Computed values

Mg$_2$SnSiN$_4$ (space group Pc), neutral N-site vacancy (site 1 of 4), pure-element reservoirs, 32-atom supercell by BLYP (remark: doubtful: it includes the strain energy of another functional's geometry) => formation enthalpy 4.69 eV